Simulation summary

With vdW-DF2, we obtain for Cd2BeS2Se (space group Imm2, no. 44) a calculated minimum direct band gap of 0.820 eV.

Calculations on Ni2AgCuIn2 (space group P3m1) (-2% biaxial strain in the (11-20) plane) with HSEsol yield a calculated E_g of 0.00 eV.